Co₂C in #58 / r2SCAN / density 7.98 g/cm³ / energy above competing phases 251 meV/atom / cohesive energy 5.44 eV/atom / states at Fermi level 0.46 per eV per atom [experimental value: density 7.76 g/cm³]
Ba₂Ru₃Ga₈ in #65 / r2SCAN / volume 22 Å³ per atom
Lu₁₅UW₇SbO₄₈ in #1 / r2SCANh / formation energy -3.2 eV per atom
Ta₅SeS in #107 / r2SCAN+D4 / net magnetic moment 0.0 μB per atom
MnCo₅Pt₄(310) surface in #12 / r2SCAN / work function 4.7 eV
NiPd₇In₂Al₂ in #6 / r2SCAN+rVV10 / bulk modulus 165 GPa
Ti5Al3Bi in I4/mmm / r2SCAN / volume 17 Å³ per atom
PdTe₃(022̄1) surface in #164 / r2SCAN+rVV10 / surface energy 0.5 J/m²